Computed values

| compound | symmetry | system | functional | remark | result |
|---|---|---|---|---|---|
| trigonal LaTlI | P-3m1 | - | LDA | - | electron effective mass 0.79 m_e |
| tetragonal Mn3CuAl4 | P4/mmm | - | GGA-PBEsol | - | density of states within about 0.4 eV of the Fermi level 0.522 states/eV per atom; spin polarisation near the Fermi level -31.49 %; largest spin moment on one atom 2.282 μB |
| orthorhombic CaO3 | Aea2 | (1 0 0) slab, 11.3 Å film | HSE | - | electron affinity 1.2 eV |
| trigonal GaPbIO6 | P312 | (11-20) slab, 10.3 Å film | r2SCAN+rVV10 | - | ionization potential 7.5 eV |
| cubic Ti4Ni3PtGe4 | P-43m | - | evGW0@r2SCAN | - | theoretical band gap 0.8 eV |
| trigonal WCr3Al2C2 | P3m1 | (11-20) slab, 4.3 Å film | r²SCAN | doubtful | surface energy 2.4 J/m2 |
| orthorhombic WRu6Al5 | Cmmm | (0 1 0) slab, 19.0 Å film | WC | - | work function 4.6 eV |
| tetragonal Mg2Hf2Ti | I4/mmm | Li_Mg center, 1 in 10 | GGA-PBEsol | - | density of states within about 0.4 eV of the Fermi level 0.776 states/eV per atom |
| tetragonal TaNb2Ge2 | P4/mbm | - | PET-OMAD-S (machine-learned potential) | - | shear modulus (Hill average) 84.89 GPa; Young's modulus (Hill average) 219.7 GPa; elastic constant C11 279.3 GPa; elastic constant C12 150.1 GPa; elastic constant C13 126.7 GPa; elastic constant C33 242.2 GPa |
| tetragonal K2NaNbSe4 | I-42m | (0 0 1) slab, 10.9 Å film | LDA | - | electron affinity 4.1 eV |
| monoclinic NbCrTe5 | P21/m | (0 1 0) slab, 9.3 Å film | GGA-PBEsol | - | theoretical band gap 0.0 eV |
| stannite Cu2HgSnTe4 | - | Zn_Hg center, 1 in 4 | HSE | doubtful: it includes the strain energy of another functional's geometry | substitution energy -0.6 eV |